Calculated properties

At the binary-encounter-Bethe (BEB) theory on Hartree-Fock orbitals with an ωB97M-V threshold level, gaseous YPhCl2 (name: dichloro(phenyl)yttrium) (remark: not checked against measurements) shows a total ionisation cross section σ_ion for 10 eV electrons of 0.214 Å², a total ionisation cross section σ_ion for 12 eV electrons of 1.16 Å², a total ionisation cross section σ_ion for 15 eV electrons of 4.03 Å², a total ionisation cross section σ_ion for 20 eV electrons of 9.11 Å², a total ionisation cross section σ_ion for 30 eV electrons of 15.9 Å² and a total ionisation cross section σ_ion for 50 eV electrons of 21.5 Å².
At the binary-encounter-Bethe (BEB) theory on G0W0 levels//ωB97X-D3(BJ) level, gaseous MoCl2(OH) (name: dichloro(hydroxo)molybdenum) (remark: not checked against measurements) shows a total ionisation cross section σ_ion for 10 eV electrons of 0.126 Å², a total ionisation cross section σ_ion for 12 eV electrons of 0.516 Å², a total ionisation cross section σ_ion for 15 eV electrons of 2.43 Å², a total ionisation cross section σ_ion for 20 eV electrons of 5.78 Å², a total ionisation cross section σ_ion for 30 eV electrons of 10.1 Å² and a total ionisation cross section σ_ion for 50 eV electrons of 13.4 Å².
According to binary-encounter-Bethe (BEB) theory on Hartree-Fock orbitals with an ωB97M-V threshold, gaseous V(SMe)4 (name: tetrakis(methanethiolato)vanadium) (remark: not checked against measurements; its ionization threshold is unsure) has a total ionisation cross section σ_ion for 10 eV electrons of 0.289 Å², a total ionisation cross section σ_ion for 12 eV electrons of 1.99 Å², a total ionisation cross section σ_ion for 15 eV electrons of 5.57 Å², a total ionisation cross section σ_ion for 20 eV electrons of 12.2 Å², a total ionisation cross section σ_ion for 30 eV electrons of 21.2 Å² and a total ionisation cross section σ_ion for 50 eV electrons of 28.2 Å².
According to binary-encounter-Bethe (BEB) theory on G0W0 levels//ωB97X-D3(BJ), gaseous IrH2Cl2 (name: dichlorodihydridoiridium) (remark: not checked against measurements) has a total ionisation cross section σ_ion for 10 eV electrons of 0.0619 Å², a total ionisation cross section σ_ion for 12 eV electrons of 0.509 Å², a total ionisation cross section σ_ion for 15 eV electrons of 2.34 Å², a total ionisation cross section σ_ion for 20 eV electrons of 5.87 Å², a total ionisation cross section σ_ion for 30 eV electrons of 10.3 Å² and a total ionisation cross section σ_ion for 50 eV electrons of 13.6 Å².
At the binary-encounter-Bethe (BEB) theory on G0W0 levels//ωB97X-D3(BJ) level, gaseous BCl(NMe2) (name: chloro(dimethylamido)boron) (remark: not checked against measurements) shows a total ionisation cross section σ_ion for 10 eV electrons of 0.224 Å², a total ionisation cross section σ_ion for 12 eV electrons of 0.691 Å², a total ionisation cross section σ_ion for 15 eV electrons of 1.98 Å², a total ionisation cross section σ_ion for 20 eV electrons of 5.00 Å², a total ionisation cross section σ_ion for 30 eV electrons of 9.36 Å² and a total ionisation cross section σ_ion for 50 eV electrons of 12.9 Å².
According to binary-encounter-Bethe (BEB) theory on G0W0 levels//ωB97X-D3(BJ), gaseous Sb(OEt)3 (name: triethoxoantimony) (remark: not checked against measurements) has a total ionisation cross section σ_ion for 10 eV electrons of 0.0290 Å², a total ionisation cross section σ_ion for 12 eV electrons of 0.811 Å², a total ionisation cross section σ_ion for 15 eV electrons of 3.31 Å², a total ionisation cross section σ_ion for 20 eV electrons of 9.16 Å², a total ionisation cross section σ_ion for 30 eV electrons of 18.0 Å² and a total ionisation cross section σ_ion for 50 eV electrons of 25.4 Å².
According to binary-encounter-Bethe (BEB) theory on G0W0 levels//ωB97X-D3(BJ), gaseous WH2F (name: fluorodihydridotungsten) (remark: not checked against measurements) has a total ionisation cross section σ_ion for 10 eV electrons of 0.208 Å², a total ionisation cross section σ_ion for 12 eV electrons of 0.663 Å², a total ionisation cross section σ_ion for 15 eV electrons of 1.76 Å², a total ionisation cross section σ_ion for 20 eV electrons of 3.61 Å², a total ionisation cross section σ_ion for 30 eV electrons of 5.88 Å² and a total ionisation cross section σ_ion for 50 eV electrons of 7.49 Å².
At the binary-encounter-Bethe (BEB) theory on G0W0 levels//ωB97X-D3(BJ) level, gaseous ZnMe(SiMe3) (name: methyl(trimethylsilyl)zinc) (remark: not checked against measurements) shows a total ionisation cross section σ_ion for 10 eV electrons of 0.366 Å², a total ionisation cross section σ_ion for 12 eV electrons of 1.22 Å², a total ionisation cross section σ_ion for 15 eV electrons of 3.41 Å², a total ionisation cross section σ_ion for 20 eV electrons of 8.09 Å², a total ionisation cross section σ_ion for 30 eV electrons of 14.4 Å² and a total ionisation cross section σ_ion for 50 eV electrons of 19.2 Å².
At the binary-encounter-Bethe (BEB) theory on G0W0 levels//ωB97X-D3(BJ) level, gaseous Ni(CO)3 (name: tricarbonylnickel) (remark: not checked against measurements) shows a total ionisation cross section σ_ion for 10 eV electrons of 0.354 Å², a total ionisation cross section σ_ion for 12 eV electrons of 0.849 Å², a total ionisation cross section σ_ion for 15 eV electrons of 1.51 Å², a total ionisation cross section σ_ion for 20 eV electrons of 3.49 Å², a total ionisation cross section σ_ion for 30 eV electrons of 7.27 Å² and a total ionisation cross section σ_ion for 50 eV electrons of 11.1 Å².
At the binary-encounter-Bethe (BEB) theory on G0W0 levels//ωB97X-D3(BJ) level, gaseous Sb(SiMe3) (name: (trimethylsilyl)antimony) (remark: not checked against measurements) shows a total ionisation cross section σ_ion for 10 eV electrons of 0.969 Å², a total ionisation cross section σ_ion for 12 eV electrons of 2.35 Å², a total ionisation cross section σ_ion for 15 eV electrons of 4.75 Å², a total ionisation cross section σ_ion for 20 eV electrons of 9.39 Å², a total ionisation cross section σ_ion for 30 eV electrons of 15.1 Å² and a total ionisation cross section σ_ion for 50 eV electrons of 18.6 Å².
At the binary-encounter-Bethe (BEB) theory on G0W0 levels//ωB97X-D3(BJ) level, gaseous BMe2(SiMe3) (name: dimethyl(trimethylsilyl)borane) (remark: not checked against measurements) shows a total ionisation cross section σ_ion for 10 eV electrons of 0.144 Å², a total ionisation cross section σ_ion for 12 eV electrons of 0.872 Å², a total ionisation cross section σ_ion for 15 eV electrons of 3.09 Å², a total ionisation cross section σ_ion for 20 eV electrons of 8.58 Å², a total ionisation cross section σ_ion for 30 eV electrons of 16.0 Å² and a total ionisation cross section σ_ion for 50 eV electrons of 21.5 Å².
At the binary-encounter-Bethe (BEB) theory on G0W0 levels//ωB97X-D3(BJ) level, gaseous InCl2(Me-amd) (name: dichloro(N,N'-dimethylacetamidinato)indium) (remark: not checked against measurements) shows a total ionisation cross section σ_ion for 10 eV electrons of 0.165 Å², a total ionisation cross section σ_ion for 12 eV electrons of 1.02 Å², a total ionisation cross section σ_ion for 15 eV electrons of 3.88 Å², a total ionisation cross section σ_ion for 20 eV electrons of 9.54 Å², a total ionisation cross section σ_ion for 30 eV electrons of 17.6 Å² and a total ionisation cross section σ_ion for 50 eV electrons of 24.4 Å².